Calculated properties

organosilicate glass (SiCOH) with CH2 as a quarter of its bridges (modelled as Si32C16O48H32), reaction Si-O + H2S → Si-SH + H-O of one molecule with one Si-O bond, at one 1.64 Å bond picked for a low transition state, with the attacked Si bonded to 3 O and 1 C, and the leaving O to 2 Si at an angle of 135° to the bond, in the product | r²SCAN+rVV10 (remark: the glass is a bond-switching model) | separation between the Si under attack and the departing O: 3.91 Å | distance between the attacked Si and the S of the molecule: 2.16 Å | separation of the migrating hydrogen from the molecule-derived sulfur: 2.21 Å | distance between the leaving O and the transferred H: 0.97 Å